Calculated properties

| Formula | Symmetry | Theory | Result |
|---|---|---|---|
| Ta2SeS2 | P2_1/m | r2SCAN | EFG Vzz (Se) 1.93 ×10²¹ V/m²; Se quadrupolar asymmetry parameter ηQ 0.70 |
| TlInI2 | Amm2 | r²SCAN shifted to the HSE06 gap+SOC | refractive index extrapolated to infinite wavelength 2.80; clamped-ion dielectric permittivity ε(∞) 7.84; optical constant n at 589 nm 3.39; Δn (long-wavelength limit) 0.143; refractive-index anisotropy at 589 nm 0.334; threshold energy for direct absorption of 1 per micrometer 1.84 eV |
| 6H-SrIrO3 | C2/c | r2SCAN | Ir–O nearest-neighbor distance 1.98 Å; Sr–O nearest-neighbor distance 2.45 Å |
| β-Hg(IO3)2 | - | r²SCAN+rVV10 | hole effective mass along b 1.4 m0; hole effective mass at 3° from the a axis 2.2 m0; effective mass of holes at 3° to the ab-plane normal 8.5 m0 |
| Ca2Pt4GaSi3 | P-4m2 | r2SCAN | bulk modulus 134 GPa |
| Ca2LaAg2 | P4/mbm | r2SCAN | EFG Vzz (Ca) 1.67 ×10²¹ V/m²; Ca quadrupolar asymmetry parameter ηQ 0.74; unsigned quadrupole coupling constant (QCC) of Ca 1.65 MHz; highest zero-field quadrupole resonance frequency of the Ca nuclei 0.333 MHz; EFG Vzz (La) 3.12 ×10²¹ V/m²; La quadrupolar asymmetry parameter ηQ 0.00 |
| Cu8ZnIn3 | R3m | r2SCAN | ε″ (interband, 3 eV) 9.5; ε″ (interband, 5 eV) 6.0 |
| Ba4Co6F19 | C2 | HSE06 | calculated min. direct gap 2.09 eV |